First-principles data

- Pd₆Ag₂B in #225, neutral silver vacancy, 36-atom supercell, referenced to the pure elements: r2SCAN meta-GGA (remark: doubtful) defect formation enthalpy ΔH_f 1.61 eV
- Cs2TlSb in Imm2: HSE06 hybrid DFT a-axis lattice constant 4.642 Å, lattice parameter b 6.424 Å, c-axis lattice parameter 12.51 Å, D_calc 5.269 g/cm³, mean nearest-neighbour (NN) spacing 3.470 Å, minimum distance between any two atoms 2.986 Å
- Ca₂Rh₃CuSb₄ in #115, neutral antimony vacancy (site 2 of 3), 30-atom supercell, referenced to the pure elements: MACE-MPA-0 (machine-learned potential) defect formation enthalpy ΔH_f 1.41 eV
- HfTiTe₄ in #10, 2D sheet, 1 monolayer: optB88-vdW ΔE_f -0.72 eV per atom
- Li₂MgCdBi₂ in #115: HSE06 hybrid DFT calculated maximum bandgap in the neighbourhood of the Fermi energy 0.331 eV, calculated E_LUMO − E_HOMO 0.331 eV
- PtSeTe in #156, neutral selenium vacancy (site 2 of 4), 36-atom supercell, referenced to the pure elements: rVV10 defect formation enthalpy ΔH_f 1.64 eV
- L12 VPd₃, zirconium substituting for vanadium, 1/8 substitution: DFT (PBEsol) (remark: not the ground state) substitution energy -2.26 eV
- CoTeI in #12, 2D sheet, 2 monolayers: r²SCAN+rVV10 energy of cleavage 0.30 J/m²
- potassium hexafluoroarsenate in #166: HSE06 hybrid DFT calculated smallest direct gap 8.089 eV
- Ga₃P₂As in #156: HSE06 hybrid DFT calculated maximum bandgap in the neighbourhood of the Fermi energy 1.739 eV, calculated E_LUMO − E_HOMO 1.739 eV
- Hf₂Zr₂NbN₅ in #107, phosphorus substituting for nitrogen (next to 4 Hf and 2 Zr), 1/25 substitution: HSE06 hybrid DFT substitution energy 3.40 eV
- TaV3Mo4 in Pmmm: HSE06 hybrid DFT DOS near E_F (about ±0.4 eV) 0.673 states/eV per atom
- LiZrNiIn in #216, neutral nickel-on-indium antisite defect, 32-atom supercell: r2SCAN meta-GGA average nearest-neighbor outward relaxation at the defect site -0.063 Å, displacement d_max of the most displaced host atom 0.075 Å
- Ta₇NbN₆ in #12: TM (remark: doubtful: it includes the strain energy of another functional's geometry) ΔE_f -1.02 eV per atom
- HfIrSb in P-42m: LAK DOS near E_F (about ±0.4 eV) 0.206 states/eV per atom
- TiMoMn4 in F-43m, Cd substituting for Mn, 1 in 16: r²SCAN+rVV10 substitution energy 2.06 eV